BiIn3Se2 (I4/mmm), (211) surface by RPBE → specific surface energy 0.11 J m-2
triclinic strontium magnesium ruthenium fluoride (Sr7MgRu8F48) (P1) by r²SCAN → E_form -2.83 eV atom⁻¹
tetragonal dysprosium bismuth telluride (Dy5Bi4Te) (I4/m) by r2SCAN+rVV10 → shear modulus μ 40 GPa, elastic modulus 99 GPa
orthorhombic rhenium phosphide (ReP3) (Pnma) by HSE → calculated minimum direct band gap 0.55 eV, calculated Eg^SOC 0.39 eV